DFT results

Compound, Space group, Functional, Remark, Net moment [μB per atom]
Au4Al intermetallic, P4/mnc, r2SCAN, -, 0.00
cubic lead hafnate, -, r2SCAN, -, 0.00
CsCr2F6 (cesium chromium fluoride), C2/m, r2SCAN+U, the magnetic order is undecided, 0.44
Ni5ZnP, P4/mmm, r2SCAN, -, 0.00
indium(I) sulfide, P-3m1, r2SCAN+rVV10, -, 0.00
CeHSbSc, I4/mmm, PBE, -, 0.41
rhenium hexafluoride, C2/c, r2SCAN+rVV10, the magnetic order is undecided, 0.14
WOs3B, P63/mmc, r2SCAN, -, 0.00
CsTl2CrTe3 (cesium thallium chromium telluride), Pm, r2SCAN, the magnetic order is undecided, 0.43
danburite (B2CaO8Si2), -, r2SCAN, -, 0.00
MnPt3Si (manganese platinum silicide), P4/nmm, r2SCAN, -, 0.00
Ba2La2S5 (barium lanthanum sulfide), C2/m, PBE, -, 0.00
Sc2CuSi3 (scandium copper silicide), P6/mmm, r2SCAN, -, 0.00
LiFe3O5 (lithium iron oxide), P21, r2SCAN+U, -, 0.00
manganic phosphate, C2/c, r2SCAN+U+rVV10, the magnetic order is undecided, 0.67
Na2BeSnS4, Pc, r2SCAN, -, 0.00
CsKSe (cesium potassium selenide), R-3m, PBE, -, 0.00
Li(NH3)I, Cmc21, optB86b-vdW, -, 0.00
EuIrGe, Pnma, PBE, -, 0.00
RbCrCl3 (rubidium chromium chloride), I4/mcm, r2SCAN+U, -, 0.80
Sr6GaN5 (strontium gallium nitride), P63/mcm, HSE06, -, 0.00
Cs2LiRhCl6 (cesium lithium rhodium chloride), Fm-3m, r2SCAN+rVV10, -, 0.00
zinc cyanamide, P63/mmc, r2SCAN, -, 0.00
Li2S4SiZn, Pc, r2SCAN+rVV10, -, 0.00